C2Sn5Pb (space group Pmm2) was studied in PET-OMat-S (machine-learned potential) (remark: doubtful: the cell and its end members may not have kept one structure), where its energy of mixing from CPb3 and CSn3 in the Pmmn structure equals 35.58 meV/atom. Within MACE-MPA-0 (machine-learned potential), an Y2Cr2C3(010) slab (space group C2/m) (slab thickness = 5.0 Å) is found to have a surface energy of 2.03 J/m2. In4TeS (space group C2/m) was studied in HSE06, where its density of states within about 0.4 eV of the Fermi level equals 0.233 states/eV per atom. Within HSE06+D3(BJ), a sheet of NbW2Mo2S10 (space group Cm) (1 layer) is found to have a density of states within about 0.2 eV of the Fermi level of 0.158 states/eV per atom. Within PBEsol, a Ti3V(010) slab (space group Cmcm) (slab thickness = 8.4 Å) is found to have a calculated band gap of 0.00 eV. a Pb2SSe(100) slab (space group Pmn2_1) (slab thickness = 6.4 Å) was studied in PBEsol, where its electron affinity equals 4.00 eV. A nanosheet of TaW2S3Se3 (space group Cm) (thickness 1 layer) was studied in rVV10, where its calculated band gap equals 0.00 eV. CsKRb2Ca4As4 (space group I4mm) was studied in PBEsol, where its mean electron effective mass equals 0.23 m_e. Within r2SCAN+rVV10, CdZnO2 (space group Pna2_1) is found to have a formation energy of -1.43 eV/atom. Ga4BP5 (space group R3m) was studied in HSE06, where its calculated band gap equals 1.42 eV. Within HSE06, Ru3Ir2NiAl2 (space group P4/mmm) is found to have a calculated band gap of 0.00 eV. Within SevenNet-l3i5 (machine-learned potential), NpSb2 (neptunium diantimonide) (space group Cmce) is found to have a formation energy of -0.22 eV/atom. Within DD-RSH-CAM, a neutral missing Mg atom (v_Mg) in CsRbMg2Sb2 (space group P4mm) (24-atom supercell) (remark: doubtful) is found to have a net spin moment of the cell of 2 μB. Within HSE12s, a Ca2Ni(010) slab (space group Pnma) (slab thickness = 3.9 Å) is found to have a density of states within about 0.2 eV of the Fermi level of 0.585 states/eV per atom. Within PET-OMat-S (machine-learned potential), a neutral Zn-on-Ge antisite in ZnInGeN3 (space group P21) (36-atom cell, from the pure elements) is found to have a formation energy of 3.16 eV. A Pb-on-Ge substitution (Pb_Ge) in spinel magnesium orthogermanate (1 of 8 replaced) was studied in r2SCAN, where its substitution energy equals 3.23 eV. A neutral Zn vacancy (site 4 of 4) in CdZn4Te5 (space group Cm) (30-atom cell) was studied in r2SCAN+D4 (remark: doubtful), where its net spin moment of the cell equals 0.419 μB and its largest spin moment on one atom equals 0.043 μB. A neutral missing In atom (v_In) (site 2 of 5) in In5NP4 (space group Cm) (30-atom supercell) was studied in HSE06 (remark: doubtful), where its net spin moment of the cell equals 1 μB and its largest spin moment on one atom equals 0.221 μB. Within HSE06, a NaLi2AsO4(110) slab (space group Pmn2_1) (slab thickness = 8.4 Å) is found to have a surface energy of 0.43 J/m2. Cr3Pt2Au3 (space group Cmmm) was studied in PBEsol (remark: not the ground state; doubtful: it relaxed to a cell whose proportions differ from the given one's by over 8%), where its volume equals 15.4 Å³/atom. Within WC, a Sn-on-Al substitution (Sn_Al) in Al2CS (space group P-4m2) (1 of 16 replaced) (remark: doubtful: it includes the strain energy of another functional's geometry) is found to have a substitution energy of 1.99 eV. A (110)-oriented film of Fe5O8 (thickness ≈ 10 Å, S substituted for the outermost O) was studied in HSE06 (remark: doubtful: the run may have ended in a false, metastable or unconverged electronic or spin state), where its net magnetic moment equals 1.08 μB/atom. A (001)-oriented film of Hf2Sn (thickness ≈ 14 Å, Nb substituted for the outermost Hf) was studied in PBEsol, where its density of states within about 0.2 eV of the Fermi level equals 1.353 states/eV per atom. an AuBiO2(110) slab (space group P2_1/m) (slab thickness = 9.2 Å) was studied in HISS, where its ionization energy equals 6.72 eV. The (100) surface of ScRuNiSi2 (space group I-4m2) (5.8 Å film) was studied in HSE06 (remark: doubtful: it includes the strain energy of another functional's geometry), where its surface energy equals 2.28 J/m2. A sheet of 2H-VSe2 (space group P63/mmc) (2 layers) was studied in r2SCAN+D3(BJ)-ATM, where its largest spin moment on one atom equals 1.110 μB and its orbital moment of the most magnetic element equals -0.010 μB. Within r2SCAN, a CaZn2Sb2(110) slab (space group Amm2) (slab thickness = 12.2 Å) (remark: doubtful: the cells may differ in a second way, such as a distortion that only some of them made, so their differences needn't come from the stated change) is found to have an electron affinity of 3.67 eV. Within r2SCAN, CoTi2Se4 (space group C2/m) is found to have a density of states within about 0.2 eV of the Fermi level of 0.474 states/eV per atom, a spin polarisation near the Fermi level of -64.18 % and a largest spin moment on one atom of 1.928 μB. Within HSE06, the (11-20) surface of Li4SrAs2 (space group R-3m) (8.7 Å film) is found to have a mean distance to the nearest neighbour of 2.594 Å, a distance between the film's outermost nuclei of 6.800 Å and a shortest distance between two atoms of 2.405 Å. a NbCrTe5(010) slab (space group P2_1/m) (slab thickness = 9.6 Å) was studied in HSE06, where its net magnetic moment equals 0.37 μB/atom. A Na-on-Ba substitution (Na_Ba) (site 1 of 3) in Ba5Ta4O15 (space group P-3m1) (1 of 5 replaced) was studied in PBEsol, where its lattice constant a equals 5.730 Å, its lattice constant c equals 11.69 Å, its mean distance from the doped site to its 12 nearest neighbours equals 2.830 Å and its change in volume per atom equals -1.753 %. A neutral native O interstitial (O_i) in Rb2CdZn2O4 (space group C2/m) (36-atom cell, chemical potentials of the pure elements) was studied in PBEsol, where its formation energy equals 0.54 eV.